Calculated properties

Ru(0001) (clean surface), reaction Ta(NMe2)5 → Ta(NMe2)4* + NMe2* (Ta(NMe2)5 = pentakis(dimethylamido)tantalum) at a full inhibitor layer of bis(dimethylamino)dimethylsilane (bound by SiMe2(NMe2)2 → SiC6H17N2* + ½ H2; 1.9 per nm²), less one molecule per cell,, lateral cell area 1.57 nm², under 10 Pa of gas by transition-state theory on optB88-vdW//r²SCAN+rVV10 (remark: not checked against measurements; from a constrained structure, not a true saddle; the inhibitors move aside, over an unknown barrier; the top may be a constrained point on the way into the layer; with estimated vibrations) => log10 k_fwd (k_fwd in s⁻¹, adsorbed reactant) at 250 °C -7.2
a-Al₂O₃ with a surface OH coverage of 7.2 per nm², reaction C11H19O2* + H2 → Hthd + H* at a full inhibitor layer of 2,2,6,6-tetramethyl-3,5-heptanedione (enol) (bound by Hthd + OH* → C11H19O2* + H2O; 1.8 per nm²), lateral cell area 1.11 nm², under 10 Pa of gas by transition-state theory on ωB97M-V//r²SCAN+rVV10 (remark: r2SCAN+rVV10 missed its lab check on layers' densities and losses; a higher saddle may lie on the way; crowded by its periodic images; one patch of a glass that a learned potential made; the slab has a lower form) => log10(r_net / s⁻¹) per site at 150 °C, competing reactions neglected -23.9, log10(r_net / s⁻¹) per site at 250 °C, competing reactions neglected -17.8, log10(r_net / s⁻¹) per site at 350 °C, competing reactions neglected -14.0, log10(r_net / s⁻¹) per site at 450 °C, competing reactions neglected -11.6
model native oxide of Mo: a-MoO₃, 4.1 OH nm⁻², reaction Ru(EtCp)2 → C14H17Ru* + H* (by C-H scission, and then H2O leaves to the gas; Ru(EtCp)2 = bis(ethylcyclopentadienyl)ruthenium) at a full inhibitor layer of butanethiol (bound by BuSH + OH* → C4H9S* + H2O; 4.1 per nm²), less one molecule per cell,, simulation cell cross-section 1.46 nm² by r²SCAN+rVV10 (remark: one patch of a glass that a learned potential made) => reacting H···O separation at the transition state 1.33 Å, reacting C···O separation at the transition state 1.31 Å, reacting C···H separation at the transition state 2.30 Å
clean TiN (100) facet, reaction Mo(CO)6 → Mo(CO)5* + CO* at a full inhibitor layer of benzotriazole (bound by benzotriazole → C6H4N3* + ½ H2; 5.0 per nm²), less one molecule per cell,, lateral cell area 1.78 nm², under 10 Pa of gas by transition-state theory on r²SCAN+rVV10 (remark: not checked against measurements; a higher saddle may lie on the way; with estimated vibrations) => Arrhenius activation energy of the reaction from the adsorbed state at 250 °C 3.41 eV, log10(A / s⁻¹) for the reaction from the adsorbed state at 250 °C 10.6, log10 k_fwd (k_fwd in s⁻¹, adsorbed reactant) at 250 °C -22.2, log10 of the reaction probability per impingement at T = 250 °C -36.0
bare Cu(111), reaction [C2H2N3]* + Ru(tmm)(CO)3 → [C2H2N3]Ru(tmm)(CO)2* + CO (Ru(tmm)(CO)3 = tricarbonyl(trimethylenemethane)ruthenium) at a full inhibitor layer of 1,2,4-triazole (bound by triazole → C2H2N3* + ½ H2; 5.4 per nm²), 1.48 nm² cell by r²SCAN+rVV10 (remark: an unconfirmed saddle) => reacting Ru···N separation at the transition state 2.17 Å, reacting Ru···C separation at the transition state 2.60 Å
NH₂/H-terminated Si(100)-(2×1) (one of each per dimer, all NH₂ on the same side of the dimer row), reaction Ru(tmm)(CO)3 → Ru(tmm)(CO)2* + CO (Ru(tmm)(CO)3 = tricarbonyl(trimethylenemethane)ruthenium) at a full inhibitor layer of butanethiol (bound by BuSH + NH2* → C4H9S* + NH3; 3.4 per nm²), lateral cell area 1.18 nm², under 10 Pa of gas by transition-state theory on r²SCAN+rVV10 (remark: not checked against measurements; a higher saddle may lie on the way; with estimated vibrations) => log10(A / s⁻¹) for the reaction from the adsorbed state at 250 °C 13.7, log10 k_fwd (k_fwd in s⁻¹, adsorbed reactant) at 250 °C -10.0
bare W(110), reaction Hf(NMe2)4 → Hf(NMe2)3* + NMe2* (Hf(NMe2)4 = tetrakis(dimethylamido)hafnium) at a full inhibitor layer of benzoic acid (bound by PhCOOH → C7H5O2* + ½ H2; 2.0 per nm²), 1.48 nm² cell by r²SCAN+rVV10 (remark: the inhibitors move aside, over an unknown barrier) => Bader charge on the reacting W atom in the transition state 0.26 e, Bader charge on the reacting Hf atom in the transition state 2.46 e, Bader charge on the reacting N atom in the transition state -1.15 e
bare CoSi2(111), ending in a Si-Co-Si trilayer, reaction C4H9S* → C4H8 + SH* at a full inhibitor layer of butanethiol (bound by BuSH → C4H9S* + H*; 3.6 per nm²), 1.10 nm² cell by transition-state theory on optB88-vdW//r²SCAN+rVV10 (remark: r2SCAN+rVV10 missed its lab check on layers' densities and losses; a higher saddle may lie on the way; a structure isn't fully relaxed) => common logarithm of the forward-reaction rate coefficient in s⁻¹ at 250 °C 0.9
a-SiO₂ with a surface OH coverage of 4.1 per nm², reaction [C2F3O2]* + HfCp(NMe2)3 → NMe2* + [C2F3O2]Hf(C5H5)(NMe2)2 (HfCp(NMe2)3 = (cyclopentadienyl)tris(dimethylamido)hafnium) at a full inhibitor layer of CF3COOH (bound by CF3COOH + OH* → C2O2F3* + H2O; 3.4 per nm²), less one molecule per cell,, lateral cell area 1.45 nm², under 10 Pa of gas by transition-state theory on ωB97M-V//r²SCAN+rVV10 (remark: not checked against measurements; one patch of a glass that a learned potential made; the slab has a lower form; with estimated vibrations) => log10(r_net / s⁻¹) per site at 150 °C, competing reactions neglected -10.9, log10(r_net / s⁻¹) per site at 250 °C, competing reactions neglected -9.5, log10(r_net / s⁻¹) per site at 350 °C, competing reactions neglected -8.6
monoclinic HfO₂(001) (aminated, bridging NH₂: 3.8 nm⁻², bridging OH: 3.8 nm⁻²), MoF6 adsorbed, simulation cell cross-section 1.06 nm² by ωB97M-V//r²SCAN+rVV10 (remark: not checked against measurements; includes a surface proton's move; the slab has a lower form) => non-dissociative adsorption energy (negative if bound) -1.51 eV
bare TaN(100), cubic phase, distorted, reaction HfCl4 → HfCl3* + Cl* at a full inhibitor layer of 3-hexyne (bound by hexyne → C6H9* + ½ H2; 3.2 per nm²), simulation cell cross-section 1.54 nm² by optB88-vdW//r²SCAN+rVV10 (remark: not checked against measurements; from a constrained structure, not a true saddle; its electronic state is in doubt; the ideal slab's distortion is peculiar to this cell; the inhibitors move aside, over an unknown barrier) => ETS − E(separated reactants) 1.03 eV, ETS − EIS, with the adsorbed state as initial state (IS) 1.63 eV
bare NiSi(010), in the setting Pnma, whose b is the shortest axis, reaction Hf(NMe2)4 → C8H23HfN4* + H* (by C-H scission; Hf(NMe2)4 = tetrakis(dimethylamido)hafnium), 1.13 nm² cell, gas at 10 Pa by transition-state theory on r²SCAN+rVV10 (remark: this method missed its lab check on sticking probabilities; crowded by its periodic images; the slab has a lower form; with estimated vibrations) => Arrhenius activation energy of the reaction from the adsorbed state at 250 °C 1.10 eV, log10(A / s⁻¹) for the reaction from the adsorbed state at 250 °C 12.4, log10 k_fwd (k_fwd in s⁻¹, adsorbed reactant) at 250 °C 1.8, decadic logarithm of the reverse reaction rate constant, k in s⁻¹, at 250 °C 8.6, log10 of the reaction probability per impingement at T = 250 °C 0.0
β-Si3N4(0001) with 6.0 Cl and 6.0 NH per nm², tetrakis(dimethylamido)hafnium adsorbed, 1.50 nm² cell by transition-state theory on optB88-vdW//r²SCAN+rVV10 (remark: not checked against measurements) => base-10 logarithm of the rate constant for desorption of the intact molecule in s⁻¹ at 150 °C 11.0, base-10 logarithm of the rate constant for desorption of the intact molecule in s⁻¹ at 250 °C 12.6
disordered RuO2 layer on Ru(0001), with 3.8 OH per nm² (a model of ruthenium's native oxide), reaction Ru(chd)(CO)3 → C9H7O3Ru* + H* (by C-H scission; Ru(chd)(CO)3 = tricarbonyl(1,3-cyclohexadiene)ruthenium), 1.57 nm² cell by RPBE//r²SCAN+rVV10 (remark: not checked against measurements; its electronic state is in doubt; one patch of a glass that a learned potential made) => ΔE_rxn (separated reactants → adsorbed products) 0.31 eV
Si₀.₅Ge₀.₅(100) with OH on each dimer's Si and H on its Ge, on alternate sides of the row, bis(ethylcyclopentadienyl)ruthenium adsorbed on a full inhibitor layer of (dimethylamino)trimethylsilane (bound by SiMe3(NMe2) + H* → SiC3H9* + C2H7N; 3.3 per nm²), less one molecule per cell,, simulation cell cross-section 1.22 nm² by transition-state theory on r²SCAN+rVV10 (remark: not checked against measurements; one random arrangement of the alloy; with estimated vibrations) => Arrhenius desorption activation energy of the intact molecule at 250 °C 0.81 eV, log10 of the pre-exponential factor for molecular desorption in s⁻¹ at 250 °C 18.2, base-10 logarithm of the rate constant for desorption of the intact molecule in s⁻¹ at 150 °C 8.5, base-10 logarithm of the rate constant for desorption of the intact molecule in s⁻¹ at 250 °C 10.4, base-10 logarithm of the rate constant for desorption of the intact molecule in s⁻¹ at 350 °C 11.7
ZnO(0001) (wurtzite, hydroxylated, bridging OH 5.6/nm²), tetrakis(dimethylamido)hafnium adsorbed on a full inhibitor layer of aniline (bound by aniline + OH* → C6H6N* + H2O; 4.9 per nm²), simulation cell cross-section 1.44 nm² by transition-state theory on HSE06-D3(BJ)//r²SCAN+rVV10 (remark: not checked against measurements; the polar slab has an unscreened field; with estimated vibrations) => base-10 logarithm of the rate constant for desorption of the intact molecule in s⁻¹ at 150 °C 12.0
hydroxylated monoclinic ZrO2(-111), with 4.5 bridging OH per nm², carrying the product of O-H* + Ru(PhEt)(Et-chd) → O-Ru(PhEt)(Et-chd·H)*, reaction Ru(PhEt)(Et-chd·H)* + H2 → Ru(Et-chd·H)(H2)* + PhEt (with further changes of bonds, with the co-reactant's H-H bond parted), lateral cell area 1.33 nm², under 10 Pa of gas by transition-state theory on HSE06-D3(BJ)//r²SCAN+rVV10 (remark: not checked against measurements; a lower path may exist; an unconfirmed saddle; other bonds change too; the saddle may be that of another motion; with estimated vibrations) => log10 k_fwd (k_fwd in s⁻¹, adsorbed reactant) at 250 °C -0.1
H/4H-SiC(0001) (one H on every first-layer Si), reaction Mo(PhEt)2 → Mo(PhEt)* + PhEt (Mo(PhEt)2 = bis(ethylbenzene)molybdenum), simulation cell cross-section 0.98 nm² by r²SCAN+rVV10 (remark: this method missed its lab check on barriers; a lower path may exist; crowded by its periodic images; on the hexagonally stacked one of this polytype's two terraces) => ETS − EIS, with the adsorbed state as initial state (IS) 2.18 eV
Rh(111) (clean surface), reaction C4H9S* → C4H8 + SH* at a full inhibitor layer of butanethiol (bound by BuSH → C4H9S* + ½ H2; 7.0 per nm²), simulation cell cross-section 0.99 nm² by r²SCAN+rVV10 (remark: r2SCAN+rVV10's magnetism here may be an artefact) => product-state length of the newly formed H–S bond 1.36 Å
O-Mo(NtBu)2(NMe2)* on amorphous Ta₂O₅ (4.7 OH nm⁻²) formed from (tBuN)2(NMe2)2Mo and O-H* by HNMe2 elimination, reaction Mo(NtBu)2(NMe2)* + H2 → MoH(NtBu)(NHtBu)(NMe2)*, lateral cell area 1.27 nm², under 10 Pa of gas by transition-state theory on HSE06-D3(BJ)//r²SCAN+rVV10 (remark: not checked against measurements; one patch of a glass that a learned potential made; the product can fall back, so it assumes a further step that takes 1 s; the reference surface relaxed to a lower form; the slab has a lower form; with estimated vibrations) => log10(r_net / s⁻¹) per site at 150 °C, competing reactions neglected -14.9, log10(r_net / s⁻¹) per site at 250 °C, competing reactions neglected -11.6, log10(r_net / s⁻¹) per site at 350 °C, competing reactions neglected -10.9, log10(r_net / s⁻¹) per site at 450 °C, competing reactions neglected -11.0